{"formula": "monoclinic gallia", "case": "N incorporated on the O sublattice (N(O)), threefold-coordinated O site with two tetrahedral Ga neighbors, neutral charge state, 1 unpaired electron, defect concentration 1 × 10²⁰ cm⁻³", "xc": "HSE06 (partly with r²SCAN force constants) + T-matrix and Boltzmann transport", "remark": "the same calculation in r2SCAN missed its lab check; leaves out scattering by the defect's spin or reorientation", "mode-averaged phonon scattering rate at 1.5 THz due solely to defect-induced mass disorder [ns⁻¹]": 0.00029, "mode-averaged phonon scattering rate at 2 THz due solely to defect-induced mass disorder [ns⁻¹]": 0.0010, "mode-averaged phonon scattering rate at 3 THz due solely to defect-induced mass disorder [ns⁻¹]": 0.0042, "mode-averaged phonon scattering rate at 4 THz due solely to defect-induced mass disorder [ns⁻¹]": 0.015, "mode-averaged phonon scattering rate at 6 THz due solely to defect-induced mass disorder [ns⁻¹]": 0.34}